First-principles data

MoTlOF2 in P4/mmm, #123, ordered, space group P4/mmm / TM / net magnetic moment μ 0.1 μ_B/atom
GaAl4BP6 in P3m1 / r²SCAN / transverse acoustic velocity v_T in polycrystalline form 4.513 km s⁻¹ / Θ_D (elastic) 559.2 K
GaBr2I in C2/m, #12 / rev-vdW-DF2 / atomic volume 37 Å3/atom
CdHgSTe in P3m1, #156, +1% biaxial strain parallel to (11-20) / r²SCAN / strain energy per atom 1.103 meV/atom / ⟨σ_∥⟩ (tension positive) 0.675 GPa
Mo6AlSi in P4/mmm / PET-OMat-S (machine-learned potential) (remark: doubtful: the cell is unstable against strain in DFT) / B_0 215 GPa
CdPt2Al in P4/mmm, #123 / MS-PBEl / ΔE_f -0.8 eV/atom
A15 trivanadium silicide in Pm-3n, #223, +1.5% uniaxial deformation along [111] / GW (G0W0@PBE) / calculated band gap 0.0 eV [experimental value: unstrained V3Si (Pm-3n): band gap = 0 eV (a metal, no gap)]
BiVCl6 in R-3, #148, +1% uniaxial deformation along [0001] / HSEsol / net magnetic moment μ 0.2 μ_B/atom
Cu3Au-type PtNi3, spin polarisation off / vdW-DF-cx (remark: doubtful: it includes the strain energy of another functional's geometry) / energy with respect to the ferromagnetically initialized state 26.37 meV per Ni atom
CrMn8 in I4/mmm, #139, in the CrNi8 lattice / GGA-PBEsol / calculated band gap 0.0 eV
Ta4Pd3Au in Pm, #6, -0.5% biaxial strain parallel to (100) / HSE / density of states within about 0.2 eV of the Fermi energy 0.547 states/eV per atom
Hf3ZrS8 in R-3m, #166, under uniaxial strain of +3.6% in the [1-100] direction, other dimensions fixed / SCAN0 / calculated direct band gap 2.818 eV